DFT results

Ruddlesden-Popper Ba2O4Zr (No. 139), (001) surface plane, d_slab = 6.7 Å
functional: DFT-PBEsol
electron affinity: 1.07 eV

CaFCl (P63/mmc), (11-20) surface, 7.8 Å film
functional: DFT-PBE
electron affinity: 1.76 eV

InTe (No. 194), free-standing 2D crystal, 2L
functional: PBE+D3
electron affinity: 4.14 eV

ordered PbS0.25Se0.75 (No. 123), (110) surface plane, d_slab = 9.1 Å
functional: DFT-PBEsol
electron affinity: 3.75 eV

ordered Mg0.5Zn0.5O (No. 123), (110) surface plane, d_slab = 8.5 Å
functional: PBE+D3
electron affinity: 2.95 eV

ordered In0.5Ga0.5P0.5As0.5 (No. 6), (010) surface plane, d_slab = 6.1 Å
functional: HSE06@PBE
electron affinity: 4.44 eV

GeI2, sheet
functional: DFT-PBEsol
electron affinity: 3.74 eV

MgO6Sn5 (No. 25), free-standing 2D crystal, layer number N = 1
functional: HSE06@PBE
remark: doubtful
electron affinity: 2.07 eV

ordered SnS1.5Se0.5 (No. 26), free-standing 2D crystal, layer number N = 1
functional: PBE+D3(BJ)
remark: doubtful
electron affinity: 5.14 eV

GeBi2Te4 (R-3m), sheet, 2 layers
functional: optB88-vdW
electron affinity: 4.54 eV

ordered InGa0.5Al0.5O3 (No. 148), (11-20) surface plane, d_slab = 5.3 Å
functional: DFT-PBE
electron affinity: 4.86 eV

Cu2CdTiS4 (I-42m), (100) surface, 13.6 Å film
functional: DFT (r2SCAN)
electron affinity: 5.71 eV

β-Bi2O3, (001) surface plane, d_slab = 5.5 Å
functional: DFT-PBEsol
electron affinity: 4.04 eV

WSSe (P-3m1), sheet, 5 layers
functional: LDA+SOC
remark: doubtful
electron affinity: 3.98 eV

AlMgO4Sc (No. 160), (11-20) surface plane, d_slab = 4.9 Å
functional: DFT-PBEsol
electron affinity: 2.09 eV

PbSb2Te4 (No. 166), free-standing 2D crystal, 2L
functional: DFT (LDA)
electron affinity: 4.68 eV

As3NSi3 (No. 176), (0001) surface plane, d_slab = 9.6 Å
functional: HSE06@PBE
electron affinity: 3.89 eV

GeSi3 (Fmm2), (100) surface, 9.7 Å film, hydrogen-capped
functional: DFT-PBEsol
electron affinity: 3.72 eV

InGa2AlP4 (Cm), (010) surface, 9.9 Å film
functional: PBE0@PBE
electron affinity: 3.77 eV

Ag2Cl6Re (No. 148), free-standing 2D crystal, 2L
functional: vdW-DF-C09
electron affinity: 5.62 eV

ClCrO, free-standing 2D crystal
functional: vdW-DF-C09
electron affinity: 4.79 eV

ordered Ga0.25Al0.75N (No. 8), (010) surface plane, d_slab = 6.3 Å
functional: DFT-PBE
electron affinity: 3.37 eV

Hf3S4Se2 (No. 12), free-standing 2D crystal, layer number N = 1
functional: rev-vdW-DF2
electron affinity: 5.26 eV

ordered In0.25Ga0.25Al0.5N (No. 8), (010) surface plane, d_slab = 6.5 Å
functional: PBE0@PBE
electron affinity: 3.29 eV

CdI2-type HfSe2, free-standing 2D crystal, 3L
functional: DFT (LDA)
electron affinity: 5.36 eV

corundum-type Ga2O3, (0001) surface plane, d_slab = 6.7 Å
functional: rev-vdW-DF2
electron affinity: 4.35 eV
measured: Ga2O3 (C2/m): electron affinity 4 eV

ordered In0.2Ga0.8P0.6As0.4 (No. 160), (11-20) surface plane, d_slab = 7.9 Å
functional: DFT-PBE
electron affinity: 3.91 eV

Al2O3 (No. 148), (11-20) surface plane, d_slab = 7.2 Å
functional: PBE0@PBE
electron affinity: 2.88 eV
measured: Al2O3 (phase not stated): electron affinity 1.92 eV

ordered Zr0.5Ti0.5O2 (No. 51), (100) surface plane, d_slab = 3.9 Å
functional: DFT-PBE
electron affinity: 4.20 eV

CdI2-type MgBr2 (P-3m1), sheet, 2 layers
functional: DFT-PBE
electron affinity: 2.62 eV

chalcopyrite As2SnZn (No. 122), (110) surface plane, d_slab = 10.3 Å
functional: DFT (r2SCAN)
electron affinity: 4.53 eV

CsF2H, slab model of the (100) surface, slab thickness of about 9 Å, surface indexed in the ordered cell
functional: DFT-PBEsol
electron affinity: 1.09 eV